Computed values

We ran r2SCAN meta-GGA on AlAsO4 (aluminium arsenate) [I-4] and found that its distance to the next valence band is 0.00 eV.
We ran r2SCAN+rVV10 on ordered CaTe0.8S0.2 [Immm] and found that its distance to the next valence band is 0.13 eV.
When RhScO3 [Cmcm] is calculated with r2SCAN meta-GGA, the distance to the next valence band is 0.19 eV.
When K2N2O5 [P1] is calculated with r2SCAN meta-GGA, the distance to the next valence band is 0.97 eV.
When MoInBiO6 [P-31c] is calculated with r2SCAN meta-GGA, the distance to the next valence band is 1.13 eV.
When Bi3SbS6 [Cmc21] is calculated with r2SCAN+rVV10, the distance to the next valence band is 0.33 eV.
We ran r2SCAN+rVV10 on CdTlLiTe2 [C2/m] and found that its distance to the next valence band is 0.17 eV.
When AcTlRb2F8 [P2/m] is calculated with r2SCAN meta-GGA, the distance to the next valence band is 0.00 eV.
When Zn2KBr5 [P21/m] is calculated with r2SCAN+rVV10, the distance to the next valence band is 0.02 eV.
We ran r2SCAN meta-GGA on ScInAs2O8 [I-4m2] and found that its distance to the next valence band is 0.08 eV.
When C15H12Br2N2O3 [Cc] is calculated with r2SCAN+rVV10, the distance to the next valence band is 0.00 eV.
We ran r2SCAN meta-GGA on BaTmF5 [C2/c] and found that its distance to the next valence band is 0.03 eV.
When CaTiS3 [P1] is calculated with r2SCAN meta-GGA, the distance to the next valence band is 0.11 eV.
We ran r2SCAN+rVV10 on BiBa2At [R-3m] and found that its distance to the next valence band is 0.00 eV.
We ran r2SCAN+rVV10 on Nb2TlPS10 [Pc] and found that its distance to the next valence band is 0.00 eV.
When C14H12O3 [P-1] is calculated with r2SCAN+rVV10, the distance to the next valence band is 0.04 eV.
We ran r2SCAN+rVV10 on Bi2Ag3K2Fr [R-3m] and found that its distance to the next valence band is 0.00 eV.
When SrFrAsO4 [P21/m] is calculated with r2SCAN meta-GGA, the distance to the next valence band is 0.00 eV.
When PaInMg2O6 [R3] is calculated with r2SCAN meta-GGA, the distance to the next valence band is 0.34 eV.
When Tl2KAsCl6 [R-3] is calculated with r2SCAN+rVV10, the distance to the next valence band is 0.43 eV.
When CaSr3N2Cl2 [Cm] is calculated with r2SCAN meta-GGA, the distance to the next valence band is 0.01 eV.
We ran r2SCAN+rVV10 on SnZnBaS4 [Fdd2] and found that its distance to the next valence band is 0.00 eV.
When TmHBrCl [P63mc] is calculated with r2SCAN+rVV10, the distance to the next valence band is 0.19 eV.
When LuAc2SbO7 [Imma] is calculated with r2SCAN meta-GGA, the distance to the next valence band is 0.19 eV.